First-principles data

Formula; Space group; Functional; Modulus of rigidity [GPa]; Elastic modulus (E) [GPa]; Poisson's coefficient ν; ρ_calc [g/cc]; Hydrostatic bulk modulus [GPa]; Universal elastic anisotropy index
Ge2 Ni9 Sb1; No. 123; r²SCAN; 92.1; 240; 0.30; 9.54; 205; 0.14
Fe1 La2 Mn1 Si4; No. 38; r²SCAN; 63.2; 153; 0.21; 5.45; 89.3; 0.25
MgCrB4; P6/mmm; r²SCAN; 160; 367; 0.15; 3.79; 171; 0.90
Fe1 Sn3 Sr1; No. 107; r²SCAN; 18.8; 50.0; 0.33; 6.42; 49.5; 0.15
Ca3 P1; No. 11; r2SCAN+rVV10; 16.6; 41.3; 0.24; 1.92; 26.1; 1.0
Ir2 Sc1 Si1; No. 63; r²SCAN; 80.2; 214; 0.34; 12.4; 215; 1.1
PrIn2Cl5; Pnma; r2SCAN+rVV10; 10.8; 28.3; 0.31; 4.10; 23.3; 0.87
Ge1 S1 Sb1; No. 12; r2SCAN+rVV10; 10.9; 28.9; 0.33; 4.83; 23.4; 21
Au2 La3 Si4 Zn2; No. 71; r²SCAN; 54.9; 138; 0.26; 7.53; 93.5; 0.14
B2 C1 La1 Pt2; No. 139; r²SCAN; 80.1; 212; 0.32; 11.5; 201; 0.64
Ca1 Ge3 Se4; No. 6; r2SCAN+rVV10; 21.9; 55.6; 0.27; 4.94; 37.9; 3.7
C16H28Cl2N4PdS2; No. 2; r2SCAN+rVV10; 4.7; 12.4; 0.32; 1.65; 11.1; 4.9
ordered Hf0.25Zr0.75O2; No. 121; r²SCAN; 66.9; 180; 0.34; 7.14; 183; 5.2
Ag5Au6Al; Cmmm; r²SCAN; 24.0; 67.8; 0.41; 14.1; 128; 1.9
Ca2 Ga1 Zn3; No. 8; r²SCAN; 33.9; 83.8; 0.23; 4.62; 52.1; 0.39
Al5 Sr3; No. 194; r²SCAN; 30.4; 73.6; 0.21; 3.13; 42.6; 0.13